Computed values

compound & case & method & remark & result \\
\hline
B- and P-doped silica glass with B:P:Si = 3:2:14 (simulated as Si$_{28}$B$_{6}$P$_{4}$O$_{75}$) & reaction B-O + H2 → B-H + H-O of one molecule with one B-O bond, at one 1.37 Å bond picked as typical, with the attacked B bonded to 3 O, and the leaving O to 1 B and 1 Si at an angle of 138° to the bond, at the transition state & r2SCAN+rVV10 & the glass is a bond-switching model & net Bader charge of the boron atom under attack 2.36 e; Bader charge on the leaving O atom -1.53 e; net Bader charge on the reacting molecule's attacking H -0.54 e; Bader charge on the transferred H atom 0.51 e \\
threefold-coordinated (sp²) amorphous BN & reaction B-N + H2 → B-H + H-N of one molecule with one B-N bond, at one 1.45 Å bond picked as typical, with the attacked B bonded to 3 N, and the leaving N to 3 B at angles of 116° and 130° to the bond, before the molecule comes & r2SCAN+rVV10 & the glass is a bond-switching model & net Bader charge of the boron atom under attack 2.28 e; Bader charge on the leaving N atom -2.28 e \\
amorphous SiBCN with 8% H (modelled as Si28B24N54C8H10) & reaction B-C + H2 → B-H + H-C of one molecule with one B-C bond, at one 1.61 Å bond picked as typical, with the attacked B bonded to 2 N and 1 C, and the leaving C to 1 B and 3 Si at angles of 102°, 110° and 132° to the bond, before the molecule comes & r2SCAN+rVV10 & the glass is a bond-switching model & net Bader charge of the boron atom under attack 2.17 e; Bader charge on the leaving C atom -2.74 e \\
BSG (Si$_{30}$B$_{8}$O$_{72}$, B:Si = 4:15) & reaction B-O + H2O → B-OH + H-O of one molecule with one B-O bond, at one 1.37 Å bond picked for a low transition state, with the attacked B bonded to 3 O, and the leaving O to 1 B and 1 Si at an angle of 124° to the bond, in the product & r2SCAN+rVV10 & the glass is a bond-switching model & net Bader charge of the boron atom under attack 2.42 e; Bader charge on the leaving O atom -1.50 e; q$_{Bader}$(O of the molecule) -1.42 e; Bader charge on the transferred H atom 0.69 e \\